DFT results

Formula & Symmetry & Case & Method & Remark & Electron band mass [m0] & experiment \\
\hline
CuI (copper(I) iodide) & P3m1, trigonal & -2% (0001) biaxial strain & PBE+D3(BJ) & - & 0.22 & unstrained CuI (F-43m): electron mass 0.33 m_e (weighted average over directions) \\
ZrSi5Ge6 & P3m1 & - & r2SCAN & doubtful: the gap is so narrow that the bands may be inverted & 1.10 & - \\
Al$_{5}$In$_{2}$BN$_{8}$ & P3m1, trigonal & - & PBE & - & 0.29 & - \\
Sn$_{2}$GeSiO$_{8}$ & C2, monoclinic & -0.75% (100) biaxial strain & PBEsol & - & 0.46 & - \\
MgGeN$_{2}$ (magnesium germanium nitride) & R3m, rhombohedral & - & PBEsol & doubtful: the gap is so narrow that the bands may be inverted & 0.10 & - \\
Li$_{6}$S$_{2}$HCl & C2, monoclinic & - & PBE & - & 0.56 & - \\
Zn$_{4}$S$_{3}$Se & P3m1, trigonal & ε_[0001] = +2%, uniaxial & GLLB-SC & - & 0.19 & - \\
MgCaBaTeO$_{6}$ & F$\bar{4}$3m, cubic & - & PBE & - & 0.35 & - \\
GeSb$_{2}$S$_{2}$Te$_{2}$ & - & free-standing 2D crystal, biaxially strained in plane by -0.8% & r2SCAN & doubtful & 0.14 & - \\
dolomite-type CaB$_{2}$SnO$_{6}$ & - & -0.5% (10$\bar{1}$0) biaxial strain & PBE & - & 0.71 & - \\
SrPbNF & R3m, rhombohedral & fixed BaSrNF cell & PBEsol & - & 0.32 & - \\
HfY$_{2}$GeO$_{7}$ & Cm, monoclinic & - & PBEsol & - & 0.48 & - \\